Simulation summary

one-shot HSE06 on r2SCAN+rVV10 orbitals and geometries run on free-standing (001) slab of tetragonal (P42/nmc) ZrO2 with 6 cation layers, indexed on a 3.6 × 3.6 × 5.2 Å cell, with 2 HF taken up on each face per 26 Å² cell (remark: not checked against measurements; it may have no barrier to the lower form; only metastable) finished: surface energy σ (mean of both faces, relative to the crystal and free HF at 0 K) = -0.5 J/m2, formation energy relative to monoclinic P21/c bulk and gas-phase HF at 0 K = -25.8 meV per cation, ΔE per adsorbed HF with respect to the clean film (negative when adsorption is favored) = -1.391 eV
r2SCAN run on 4H-SiC in P63mc, V on C's site, 4H polytype, quasi-cubic (k) C site, charge +3, V relaxed off the site, like an interstitial beside a vacancy finished: on-site IFC of V (softest axis) = 25.2 eV/Å², intermediate principal on-site spring constant k_mid of vanadium = 31.2 eV/Å², V self-force constant along the stiffest principal axis = 31.4 eV/Å²
r2SCAN run on cubic MgO in Fm-3m, B–vacancy defect pair (B(Mg)–V(O)), in its lowest form at each charge (remark: not checked against measurements) finished: (3+/2+) CTL above the VBM = 1.95 eV, shift per unit pressure of the (+3/+2) defect level measured from the valence band edge, ET − EV = -28 meV/GPa, pressure derivative of the (+3/+2) level depth below the conduction-band minimum = 89 meV/GPa
PBEsol run on α-quartz SiO2 in P3221, interstitial Li, in the lowest form on its migration path (remark: not checked against measurements) finished: defect relaxation volume in charge state +1 at EF = E_VBM = 4.9 Å³, defect relaxation volume in charge state +1 at EF = E_CBM = 17.4 Å³